[DFT-r2SCAN] Ni3PtFe3Mn (P4mm): V/N = 12.2 Å³ per atom
[TPSS] K2SBr3Cl3 (Fmm2) (remark: doubtful): directionally averaged hole effective mass (harmonic mean) = 1.694 mₑ
[SCAN] ScAlN2 (P3m1), (11-20) surface, 8.3 Å film: VBM depth below vacuum = 4.62 eV
[DFT-r2SCAN] tin sesquiselenide (Sn2Se3) (Pnma): heat of formation = -0.43 eV per atom